First-principles data

We ran OFR2 on Mo2Al3 (I4/mmm, no. 139) ((001) in-plane biaxial strain of -1.2%) and found that its density of states within about 0.2 eV of the Fermi level is 0.541 states/eV per atom, its energy relative to the unstrained cell is 3.505 meV/atom and its mean in-plane stress, positive in tension is -2.920 GPa.
When Ti2SiMoC4 (P3m1, no. 156) ((0001) in-plane biaxial strain of -1%) is calculated with r²SCAN, the density of states within about 0.4 eV of the Fermi level is 0.359 states/eV per atom, the energy relative to the unstrained cell is 2.612 meV/atom and the mean in-plane stress, positive in tension is -3.366 GPa.
When HgTl2PbBr4 (C2/m, no. 12) (-1.5% biaxial (100) strain at constant perpendicular cell length) is calculated with r²SCAN, the hole mass (harmonic mean over directions) is 0.493 m_e, the energy relative to the unstrained cell is 2.428 meV/atom and the mean in-plane stress, positive in tension is -0.737 GPa.
When AgAlSiO4 (I-4, no. 82) is calculated with LDA, the lowest optical phonon at the zone centre (negative if imaginary) is 92.60 cm⁻¹.